First-principles data

Task: estimate the r²SCAN result for the (001) face of La$_2$Ru$_3$Ge$_3$ (lanthanum ruthenium germanide) in P4/nmm, No. 129.
Answer: surface energy 0.42 J/m2

Q: What does r2SCAN+rVV10 give for PbTiSnO6 in P-1?
A: The volume is 11.9 Å³/atom.

Q: What does r²SCAN give for the (111) face of Ca$_2$SnO$_4$ (calcium tin oxide) in Pbam, No. 55 (remark: on (111), nearest to Ca and O)?
A: The barrier to splitting adsorbed H2 in r2SCAN is 0.15 eV and the transition-state energy for splitting H2 in r2SCAN is -0.01 eV.

Task: estimate the HSE result for LiAlSiTe4 in I-4.
Answer: theoretical least direct gap 2.68 eV and theoretical band gap with spin-orbit coupling 1.89 eV

Task: estimate the r2SCAN+rVV10 result for the (001) face of YO(O$_2$) in C2/m, No. 12.
Answer: surface energy 0.14 J/m2

Task: estimate the r²SCAN result for KW19N30 in Amm2.
Answer: formation energy -0.45 eV/atom

Q: What does r2SCAN+rVV10 give for Sc2Zr8O19 in P-4m2?
A: The formation energy is -3.75 eV/atom.

Q: What does HSE give for Rb$_2$CdO$_2$ (rubidium cadmium oxide) in P-62m, No. 189?
A: The theoretical least direct gap is 0.41 eV.